Calculated properties

At the r²SCAN+U level, the sodium tungsten technetium oxide Na2WTcO6 (P2_1/c) shows a lowest energy among non-FM spin configurations, referenced to FM of -148 meV per magnetic atom. At the r²SCAN level, CuGe2N3 (Cmc2_1) shows a cell volume per atom of 12.2 Å3/atom.